Computed values

## gas-phase reaction Al(C2H5)2(hfac) → AlH(C2H5)(hfac) + C2H4, hfac: hexafluoroacetylacetonate
RPBE//PBE0-D3(BJ) results
remark: not checked against measurements
enthalpy of reaction at 298 K: 97.4 kJ/mol

## aqueous oxidation of the Si-Si bond of Si(OH)3-SiH3 (a cluster model of silicon) by H2O2 with F⁻, 3 further explicit waters, etchant at 1 mol/L, its parts already together, multistep oxidation
ωB97M-V/C-PCM//B3LYP-D4 results
remark: this method missed its lab check
ΔG‡(25 °C, largest rise from reactants or any earlier minimum): 70.9 kJ/mol
base-10 logarithm of the per-bond Eyring rate in s⁻¹ at 25 °C and a pre-associated etchant concentration of 1 mol L⁻¹: 0.4